First-principles data

polar orthorhombic (Pca21) Hf0.5Zr0.5O2 with Gd on 6.25% of the cation sites, Ti on 3.12% of the cation sites and compensating vacancies on 1.56% of the O sites, stress-free, one quasi-random Zr15Hf14Gd2TiO63 cell, uniform polarization reversal with the polar and spacer layers swapping roles | r2SCAN+rVV10 (remark: not checked against measurements) | switching barrier 31.8 meV per formula unit | energy of the reversed state relative to the start, with the dopants left in place 8.0 meV per formula unit | spontaneous polarization (half the charge switched along c) 48.0 μC/cm²
Si vacancy near the SiO<sub>2</sub>/Si<sub>0.75</sub>Ge<sub>0.25</sub>(110) interface (Si<sub>0.75</sub>Ge<sub>0.25</sub> strained to Si), 4.5 Å into the Si0.75Ge0.25 from interface 2, at a site bonded to 1 Ge + 3 Si, Fermi level at the VBM of Si0.75Ge0.25, against Si | HSE (remark: one site in one model; a broken-symmetry spin state; not checked against measurements) | formation energy (charge 0) 3.61 eV
TS of the ligand exchange AlF<sub>3</sub>(g) + SiH<sub>2</sub>I<sub>2</sub>(g) → AlF<sub>2</sub>I(g) + SiH<sub>2</sub>FI(g), on the singlet potential energy surface | ωB97X-D3(BJ) | magnitude of the imaginary frequency 133 cm-1 | total Hirshfeld charge on the first reactant's atoms -0.16 e
gas-phase reaction AsH2(tBu) → AsH + isobutane | r2SCAN-D4//PBE0-D3(BJ) (remark: not checked against measurements; the products need a change of spin) | activation enthalpy at 298 K (one step) 195.9 kJ/mol
Ge, Sb at a substitutional site paired with S at a substitutional site (Sb<sub>Ge</sub>–S<sub>Ge</sub>), at the measured lattice, charge +1, C3v symmetry, local vibrational mode: the only one, 2-fold degenerate | RPBE | harmonic wavenumber (64-site cell, one k-point) 304 cm-1
polar orthorhombic (Pca21) ZrO2 with Se on 6.25% of the anion sites, stress-free Zr<sub>32</sub>O<sub>60</sub>Se<sub>4</sub> cell, monodomain, 1 = long axis, 3 = polarization direction with fluorite as the nonpolar reference | r2SCAN+rVV10 (remark: not checked against measurements) | piezoelectric constant e33 -2.01 C/m² | piezoelectric constant e31 -1.37 C/m² | piezoelectric constant e32 -1.22 C/m² | piezoelectric constant e15 -0.15 C/m² | piezoelectric constant e24 0.29 C/m²
an isolated pair of neutral C and Hg atoms, lowest electronic state found, relative to the separate atoms | scalar-relativistic MP2 (remark: not checked against measurements) | interaction energy (1.1 Å apart) 33.86 eV | interaction energy (1.2 Å apart) 20.86 eV | interaction energy (1.3 Å apart) 12.64 eV | interaction energy (1.4 Å apart) 7.462 eV | interaction energy (1.5 Å apart) 4.097 eV | interaction energy (1.6 Å apart) 2.085 eV
gaseous In(SH)2⁺, cation of: bis(sulfanyl)indium | ωB97M-V//ωB97X-D3(BJ) | ground-state spin multiplicity 1
ZnGaInO<sub>4</sub> (space group P2/m), F interstitial paired with Sn on the Ga site (F<sub>i</sub>–Sn<sub>Ga</sub>), ordered cation arrangement, most stable geometry at each charge q | DD-r2SCAN (remark: not checked against measurements) | transition level above valence band (+1/0) 1.15 eV | pressure coefficient of the transition level's height above the valence band (+1/0) -30 meV/GPa | pressure coefficient of the transition level's depth below the conduction band (+1/0) 53 meV/GPa
amorphous oxide with a metal composition of In:Ga:Zn = 4:2:3, Zn atom (bonded to 4 O; 3.29 Å from the defect) at an O vacancy (charge 0; the missing O was bonded to 1 In and 2 Ga; nearest metals Ga at 1.5 Å, In at 1.7 Å, Ga at 2.9 Å, In at 3.0 Å and Zn at 3.2 Å) | LAK on r2SCAN geometries (remark: such values missed their lab check; a learned potential made the glass) | quadrupole coupling C_Q of ⁶⁷Zn -29.2 MHz
a-SiO<sub>2</sub> slab with 4.1 surface OH per nm², tetrakis(dimethylamido)hafnium adsorbed on a full inhibitor layer of 1,3-dimethylimidazol-2-ylidene (bound by IMe + H* → C5H9N2*; 0.7 per nm²), in-plane cell area 1.45 nm² | optB88-vdW//r2SCAN+rVV10 (remark: not checked against measurements; includes a rearrangement of the surface; one patch of a glass that a learned potential made; the slab has a lower form) | molecular adsorption energy (negative if bound) -1.47 eV
amorphous In-Ga oxide (In:Ga = 1:2), O atom (neighbours Ga at 1.82 Å (which has 4 O), Ga at 1.88 Å (4 O), In at 2.15 Å (4 O); 2.83 Å from the defect) at an O vacancy (charge +1; the missing O was bonded to 1 In and 3 Ga; nearest metals Ga at 2.1 Å, In at 2.1 Å, Ga at 2.2 Å, Ga at 2.4 Å and Ga at 3.2 Å) | LAK on r2SCAN geometries (remark: a learned potential made the glass; it may ionize in a larger cell; this form is never the stable one in HSE06) | net s spin on the atom (in its PAW sphere) 0.011 electrons | net p spin on the atom (in its PAW sphere) 0.051 electrons
free-standing (100)-cut slab of Pbca TiO<sub>2</sub> (brookite) containing 8 layers of metal atoms, indexing cell: 9.2 × 5.4 × 5.1 Å, adsorbates: none | r2SCAN+rVV10 (remark: not checked against measurements; these methods wrongly put other TiO2 phases below rutile) | energy relative to the bulk rutile (P42/mnm) phase 283.0 meV per cation | energy of the crystal that it was cut from relative to the bulk rutile (P42/mnm) phase -15.8 meV per cation
4H-SiC, Co interstitial (Co<sub>i</sub>), 4H polytype, charge 0, spin 1/2, about Cs symmetry, nucleus: Co with 4 C at 1.94 to 2.03 Å and 6 Si at 2.20 to 2.32 Å, part of the defect and with the most spin | r2SCAN on HSE06 geometries (remark: transition-metal guests' couplings missed their lab check; this charge is never the stable one; the orbital term is left out, and may be large; in a test radical the isotropic part was over 25% off the all-electron value) | isotropic ⁵⁹Co hyperfine coupling a -99.6 MHz | axial ⁵⁹Co hyperfine coupling b (A∥ = a + 2b) -102 MHz
peroxide state of self-trapped holes (charge +2) in amorphous In-Ga oxide with cation ratio In:Ga = 1:1, on atoms within a few Å of an O site at the top of the valence band, originally bonded to In at 2.00 Å, In at 2.04 Å | r²SCAN (remark: a learned potential made the glass; not checked against measurements, and a related check on crystals missed; one site in one model; includes a lasting rearrangement of the glass) | transition level below conduction band (+2/0) 1.24 eV | transition level above valence band (+2/0) 0.18 eV
an intermediate of the gas-phase ligand exchange NbF5 + Al(CH3)3 → Nb(CH3)F4 + Al(CH3)2F, singlet, with both the old and the new bonds | ωB97X-D3(BJ) | Al-F distance (bond that the reaction forms) 1.80 Å | Al-F Mayer bond order (bond that the reaction forms) 0.58